r2SCAN+rVV10 gives monoclinic K8Pb3SnCl16 (space group C2/m) a mass per unit volume of 3.16 g/cm^3, an energy relative to competing phases of 15 meV/atom and a cohesive energy of the solid of 3.38 eV per atom.
the study of a defect (r2SCAN+rVV10, along one configuration coordinate) predicts that Os substituting for Se in orthorhombic Au2(SeO3)2(SeO4) (space group Cmc21) has a full width at half maximum of the defect emission at 300 K of 0.43 eV and a HR factor of the defect of 6.1.